DFT (LDA) gives Bi₂MnFeO₆ (R3) a density of electronic states g(E) within roughly 0.2 eV on either side of the Fermi level of 0.398 states/eV per atom, a spin polarization ratio near the Fermi energy of -98.39 % and a largest local spin magnetic moment μ_spin of 3.479 Bohr magnetons.
DFT (PBE) predicts that Co₂Cu (I4/mcm) has a density of electronic states g(E) within roughly 0.2 eV on either side of the Fermi level of 1.127 states/eV per atom, a spin polarization ratio near the Fermi energy of -71.17 % and a largest local spin magnetic moment μ_spin of 1.804 Bohr magnetons.